We ran r2SCAN + SOC on MoFeNiPt [I-4m2] and found that its magnetocrystalline anisotropy K is 0.28 MJ/m³, its anisotropy energy E_ani is 0.093 meV per magnetic atom, its μ₀H_a is 1.3 T, its magnetic hardness parameter κ is 1.10 and its upper bound on (BH)_max is 58 kJ/m³. When MgMnPd₆ [P4/mmm] is calculated with r2SCAN + SOC, the magnetocrystalline anisotropy K is -0.15 MJ/m³ and the anisotropy energy E_ani is -0.11 meV per magnetic atom.